Calculated properties

We ran HISS on Zr2ZnIn (space group Pmmm, No. 47) and found that its bulk modulus is 105 GPa.